Calculated properties

| formula | space group | theory | result |
|---|---|---|---|
| HfRuP | Pnma | r2SCAN | density of electronic states at εF 0.59 per eV per atom |
| Ac4NiGa3O12 | I4/mmm | r2SCAN+U | average Bader volume per Ni atom 7.2 Å^3; average Bader volume per Ga atom 6.5 Å^3; average Bader volume per Ac atom 19.6 Å^3; average Bader volume per O atom 11.5 Å^3 |
| Fr2PbF8 | C2/m | r2SCAN shifted to the HSE06 gap | refractive index for 589 nm light polarised parallel to the b-axis 1.36; index of refraction for 589 nm light polarized perpendicular to the bc-plane 1.37; RI at 589 nm (along c) 1.40 |
| Na2HfWO6 | R-3 | HSE06 | computed minimum direct band gap 3.92 eV; computed band gap including spin-orbit coupling 3.78 eV; computed smallest direct gap including spin–orbit coupling (SOC) 3.80 eV |
| bixbyite-type aluminium oxide | - | r2SCAN | mean net atomic charge of Al from Bader analysis 2.59 e; mean net atomic charge of O from Bader analysis -1.73 e |
| ScGe3 | Cmcm | r2SCAN | maximum ρλ over the transport axes 29.1 ×10⁻¹⁶ Ω m² |
| Sc2Pd2Zn3 | C2/m | r2SCAN | average Bader volume per Sc atom 11.6 Å^3; average Bader volume per Pd atom 22.5 Å^3; average Bader volume per Zn atom 16.3 Å^3 |
| C18H14BrNO2 | P-1 | r2SCAN+rVV10 | VB1–VB2 splitting 0.03 eV |
| AuZn8 | I4/mmm | r2SCAN | absorptive part of the interband relative permittivity at 3 eV 8.2; absorptive part of the interband relative permittivity at 5 eV 2.5 |
| RaSr2As2 | P-3m1 | r2SCAN+rVV10 | average Bader volume per Ra atom 35.5 Å^3; average Bader volume per Sr atom 23.0 Å^3; average Bader volume per As atom 52.6 Å^3 |
| KSb(SO4)2 | P21/c | r2SCAN | Sb NQCC (absolute value) 388 MHz; highest Sb NQR frequency 116 MHz |
| Zr2WMo3 | R-3m | r2SCAN | second-order elastic constant C11 294 GPa; second-order elastic constant C12 157 GPa; second-order elastic constant C13 154 GPa; second-order elastic constant C33 311 GPa; second-order elastic constant C44 66.6 GPa; second-order elastic constant C14 7.7 GPa |